DFT results

formula; space group; case; functional; remark; ΔE_sub [eV]
KSnFI2; P21/m; Br substituting for I (5-fold site), 1 in 12; HSE06+D3(BJ); doubtful: it includes the strain energy of another functional's geometry; -0.30